{"formula": "bare Rh(111)", "case": "surface Rh atom (bonded to 9 Rh, and to Cl of the adsorbate; level with the adsorbate-free surface's top heavy atom; one of 3 alike) beside reacted HCl (split into Cl (on Rh) and H (on Rh)), coverage 1.01 per nm²", "xc": "r2SCAN ΔSCF on r2SCAN+rVV10 geometries", "remark": "other products may be lower", "rhodium 3d5/2 electron binding energy below the Fermi level after calibration against a single experimental peak [eV]": 306.88, "ΔBE(Rh 3d5/2) vs. the substrate peak [eV]": -0.34, "initial-state Rh 3d5/2 chemical shift referenced to the substrate signal [eV]": -0.39, "final-state component of the Rh 3d5/2 CLS (referenced to the substrate line) [eV]": 0.05}